{"formula": "NaV2O4", "sg": "Pmmn", "xc": "r2SCAN+U", "remark": "without LO-TO splitting", "top optical phonon [cm⁻¹]": 699}
{"formula": "Hf3ZrN4", "sg": "R-3m", "xc": "r²SCAN", "shear modulus [GPa]": 165, "Young's modulus [GPa]": 413}
{"formula": "Ag2CdSiTeS3", "sg": "Cm", "xc": "HSE", "computed band gap [eV]": 1.5}
{"formula": "scandium pyrosilicate", "sg": "P2_1/c", "xc": "r²SCAN", "density [g/cm³]": 3.42, "energy above competing phases [meV/atom]": -27, "cohesive energy [eV/atom]": 6.83, "measured": "Sc2Si2O7 (thortveitite, C2/m): density 3.3 g/cm³"}
{"formula": "MgMn4O8", "sg": "P-1", "xc": "r2SCAN+U", "energy of formation [eV per atom]": -2.1}
{"formula": "zinc carbodiimide", "sg": "I-42d", "xc": "r2SCAN+rVV10", "shear modulus [GPa]": 23, "Young's modulus [GPa]": 64}
{"formula": "Al2SiTe (100) surface", "sg": "Pna2_1", "xc": "r²SCAN", "surface energy [J/m²]": 0.7}
{"formula": "Te4O9", "sg": "R-3", "xc": "G0W0 from r2SCAN, before the exciton", "computed band gap by G0W0, before the exciton [eV]": 4.16}
{"formula": "BiScO4", "sg": "P2/c", "case": "wavelength: 248, thickness: 2000, diameter: 50, bias: 3, gap: HSE06, bands: hse06", "xc": "AMSET (on HSE06's bands)", "mobility of electrons in the photodiode [cm²/(V s)]": 121.1, "mobility of holes in the photodiode [cm²/(V s)]": 7.0}
{"formula": "Sr2AuSb (110) surface", "sg": "Fm-3m", "xc": "r²SCAN", "surface energy [J/m²]": 0.6}
{"formula": "Na25Bi3O18", "sg": "P-3", "xc": "r2SCAN+rVV10", "net moment [μB per atom]": 0.0}
{"formula": "BeSnSb2", "sg": "I-42d", "xc": "HSE06+D3", "energy of formation [eV per atom]": 0.0}
{"formula": "LGS", "sg": "P3", "xc": "r²SCAN", "electronic permittivity by r2SCAN": 3.71}
{"formula": "lead cobalt tungstate", "sg": "C2/m", "xc": "r2SCAN+U", "shear modulus [GPa]": 44, "Young's modulus [GPa]": 121}
{"formula": "Sr6CaSn(BO3)6", "sg": "R-3", "case": "(11-20) surface", "xc": "r²SCAN", "surface energy [J/m²]": 1.0}
{"formula": "TaRu3", "sg": "Pm-3m", "xc": "r²SCAN", "bulk modulus [GPa]": 300}